DFT results

crystal, symmetry, method, N(E) within ~0.4 eV of EF [states/eV per atom]
orthorhombic GeSb, Pmna, AM05, 0.440
monoclinic Mg4Ag2Au4InPb, P2/m, PBEsol, 0.284